First-principles data

Crystal  Space group  Case  Functional  Remark  Average electron effective mass [m_e]  experimental value
orthorhombic ordered Mg0.75Zn0.25O  Cmmm  in the Mg3MnO4 lattice  HSE  -  0.32  -
monoclinic C5FeS5  C2/c  at 2 GPa  rev-vdW-DF2  doubtful  4.08  -
M'-LuTaO4  P2/c  -1.5% biaxial strain in the (010) plane  HLE17  -  2.77  -
monoclinic C2As2F12N2Te4  P21/c  at 4 GPa  r2SCAN+D3(BJ)  -  1.07  -
monoclinic Pb2Cd4Se3Te3  Cm  at 3 GPa  r²SCAN  -  0.45  -
rhombohedral SbInF6  R-3  -1.5% (0001) biaxial strain  HSE  doubtful: it relaxed to a cell whose proportions differ from the given one's by over 8%  0.54  -
tetragonal LiS  I4/mmm  -  HSE  -  0.54  -
orthorhombic Cl  Cmce  uniaxially strained by +0.75% along [100]  HSE06+D3  -  4.04  -
tetragonal AgAl2AsSe2  I-4m2  -  GGA-PBEsol  -  0.13  -
orthorhombic SrIn2O4  Ama2  -  GGA-PBEsol  -  0.30  -
trigonal RaMgAsH  P3m1  -  WC  -  0.30  -
orthorhombic Bi2Se3  Pccn  -  r2SCAN+D3(BJ)  -  0.27  Bi2Se3 (trigonal, R-3m): electron mass = 0.15 m_e (density-of-states)
trigonal BaMg2P2O8  P-3  -1% (0001) biaxial strain  r²SCAN  -  0.53  -
monoclinic Li4CdN2  C2/m  -2.4% (0001) biaxial strain  r²SCAN  doubtful  0.61  -
tetragonal BeGa2Te4  I-4  +2% (001) biaxial strain  GGA-PBEsol  -  0.33  -
rhombohedral ordered Si0.2Ge0.8  R-3m  at 3 GPa  mBJ  -  0.29  -
FrAgSnCl2F4  C2  +1.6% biaxial strain in the (001) plane, other dimensions held  GGA-PBEsol  -  0.63  -
monoclinic CdGa4Sb4Se  Cm  -  r²SCAN  -  0.03  -
C13H10N4O5  C2  at 0.5 GPa  DFT-LDA  doubtful  3.48  -
monoclinic CsAgS3  C2/c  -  r²SCAN  -  0.52  -
B7NP6  I-4m2  +3% biaxial strain in the (001) plane, other dimensions held  mBJ  -  0.42  -
triclinic CuAg3Hg2Si2S8  P1  at 0.5 GPa  GGA-PBEsol  -  0.15  -
tetragonal LiBSe2  I-42d  -  GGA-PBEsol  -  0.40  -
cubic Be3HgSe4  P-43m  -  HLE17  -  0.19  -